TlPbSe2 [I-42m] by DFT (r2SCAN) -> density 8.30 g/cm³, energy above competing phases 99 meV/atom, cohesive energy 2.92 eV/atom
YPtSb [P63mc] by DFT (r2SCAN) -> density 10.00 g/cm³, energy above competing phases 113 meV/atom, cohesive energy 5.36 eV/atom, states at Fermi level 0.09 per eV per atom
AlZrTe [P4/nmm] by DFT (r2SCAN) -> density 6.06 g/cm³, energy above competing phases 153 meV/atom, cohesive energy 4.53 eV/atom, states at Fermi level 0.44 per eV per atom
WO3 [P63cm] by DFT (r2SCAN) -> density 6.37 g/cm³, energy above competing phases 11 meV/atom, cohesive energy 6.42 eV/atom [experiment: WO3 (P21/c): density = 7.16 g/cm³, cohesive energy = 2439.8 kJ/mol (standard enthalpy of atomisation at 298 K)]
BaMgF4 [Cmc21] by r2SCAN+rVV10 -> density 4.64 g/cm³, energy above competing phases 8 meV/atom, cohesive energy 5.33 eV/atom [experiment: density = 4.539 g/cm³ (orthorhombic, 293 K, X-ray density)]
LiPdH2 [I41/amd] by DFT (r2SCAN) -> density 5.85 g/cm³, cohesive energy 2.98 eV/atom, states at Fermi level 0.077 per eV per atom
beta-HfNBr by r2SCAN+rVV10 -> density 8.23 g/cm³, energy above competing phases -157 meV/atom, cohesive energy 6.27 eV/atom
wurtz-kesterite Li2ZnSnSe4 by r2SCAN+rVV10 -> density 4.36 g/cm³, energy above competing phases -15 meV/atom, cohesive energy 3.33 eV/atom [experiment: density = 4.362 g/cm³ (monoclinic, calculated from X-ray cell)]
Pd5HgP [P4/mmm] by DFT (r2SCAN) -> density 11.57 g/cm³, energy above competing phases -32 meV/atom, cohesive energy 3.89 eV/atom, states at Fermi level 0.35 per eV per atom
LuCu4Ag [F-43m] by DFT (r2SCAN) -> density 10.32 g/cm³, energy above competing phases -49 meV/atom, cohesive energy 4.03 eV/atom, states at Fermi level 0.56 per eV per atom
BaBeSi [P-6m2] by DFT (r2SCAN) -> density 3.99 g/cm³, energy above competing phases 118 meV/atom, cohesive energy 3.74 eV/atom, states at Fermi level 0.20 per eV per atom
Yb2Ge [Fm-3m] by DFT (r2SCAN) -> density 8.08 g/cm³, energy above competing phases 45 meV/atom, cohesive energy 3.32 eV/atom, states at Fermi level 1.68 per eV per atom
BaAgTeF [P4/nmm] by r2SCAN+rVV10 -> density 6.65 g/cm³, energy above competing phases -57 meV/atom, cohesive energy 4.41 eV/atom
NbH [Fm-3m] by DFT (r2SCAN) -> density 7.78 g/cm³, cohesive energy 4.53 eV/atom, states at Fermi level 0.68 per eV per atom [experiment: NbH (phase not stated): density = 7.6 g/cm³]
YCu2 [P6/mmm] by DFT (r2SCAN) -> density 6.57 g/cm³, energy above competing phases 9 meV/atom, cohesive energy 4.21 eV/atom, states at Fermi level 0.51 per eV per atom
Bi2SiTe4 [R-3m] by r2SCAN+rVV10 -> density 7.13 g/cm³, energy above competing phases 130 meV/atom, cohesive energy 2.95 eV/atom
ThRhAl [P-62m] by DFT (r2SCAN) -> density 9.76 g/cm³, energy above competing phases -63 meV/atom, cohesive energy 5.94 eV/atom, states at Fermi level 0.55 per eV per atom
Hg2HPO4 [C2] by vdW-DF3-opt2 -> density 6.68 g/cm³ [experiment: Hg2HPO4 (C2/c): density = 7.296 g/cm³ (X-ray density)]
LiSn [Pm-3m] by DFT (PBEsol) -> density 5.32 g/cm³, states at Fermi level 0.32 per eV per atom
Na2CO3 [Pmmn] by DFT (r2SCAN) -> density 2.25 g/cm³, energy above competing phases 20 meV/atom, cohesive energy 4.91 eV/atom [experiment: Na2CO3 (C2/m): density = 2.533 g/cm³ (given as specific gravity), cohesive energy = 2809.5 kJ/mol (298 K)]
NdTaO4 [P21] by DFT (PBEsol) -> density 8.17 g/cm³
BiSn2Te2 [R-3m] by DFT (r2SCAN) -> density 7.34 g/cm³, energy above competing phases 191 meV/atom, cohesive energy 2.69 eV/atom, states at Fermi level 0.63 per eV per atom
Na2O2 [P42/mnm] by r2SCAN+rVV10 -> density 2.07 g/cm³, cohesive energy 3.13 eV/atom [experiment: Na2O2 (P-62m): density = 2.61 g/cm³]
CuGaGeTe4 [I-4] by r2SCAN+rVV10 -> density 5.87 g/cm³, cohesive energy 3.24 eV/atom